compound & case & method & remark & result \\
\hline
H-covered Si(001)-2×1 & band of the rock of SiH2 bonded to two Si (the lower in wavenumber of 2 such; one mode per cell) at the reacting site before the step H* + H* → H2(g) (with one atom from each of two neighbouring top atoms that aren't dimerised (SiH-H and SiH-H); each site atom also has an outer H), 2.4 nm² cell & DFT-PBEsol & not checked against measurements; less sure, as it couples to atoms that were held & absolute IR intensity A per cell (E-field perpendicular to the surface) 0.0 km/mol \\
surface-hydroxylated α-Al₂O₃(0001) with bridge-bonded OH at an areal density of 15.3 nm⁻² & band of the O-H stretch of hydrogen-bonded OH bonded to two Al (the higher in wavenumber of 2 such; one mode per cell) at the reacting site after the step O-H* + Hf(MeCp)2Me(OMe) → O-Hf(MeCp)2(OMe)* + CH4, 1.4 nm² per periodic cell & DFT-PBEsol & not checked against measurements; the product may have lower forms; rough, from few k-points & per-cell infrared absorption intensity summed over x and y in the surface plane 160 km/mol \\
(101) surface of α-cristobalite SiO₂ with 4.9 NH₂ groups per nm² & band of the wag of CH2 bonded to C and N (mixed with the umbrella of CH3 bonded to C; 3 modes per cell) at the reacting site after the step N-H* + Hf(NEtMe)4 → N-Hf(NEtMe)3* + HNEtMe, 1.6 nm² per periodic cell & r2SCAN+rVV10 & not checked against measurements; one of several forms of this termination; the product may have lower forms & absolute IR intensity A per cell (E-field perpendicular to the surface) 4.6 km/mol \\
β-Si3N4(0001) with 6.0 F and 6.0 NH per nm² & band of the antisymmetric Si-N stretch of NH bonded to two Si (mixed with the bend of NH bonded to two Si; motion of the slab's own bonds; 9 modes per cell), 1.5 nm² per periodic cell & r2SCAN+rVV10 & not checked against measurements & absolute IR intensity A per cell (E-field perpendicular to the surface) 25 km/mol \\